Compound, Space group, Method, Formation energy [eV per atom]
BaBiNpO2, "P1, #1", r²SCAN+rVV10, -2.52